DFT results

Task: estimate the SevenNet-0 (machine-learned potential) result for Nb2IrCu [P4/mmm] (remark: doubtful: it relaxed to a cell whose proportions differ from the given one's by over 8%).
Answer: E_f -0.08 eV atom⁻¹

Task: estimate the DFT-PBEsol result for B2La2O4SSe [Cm].
Answer: E_f -2.56 eV atom⁻¹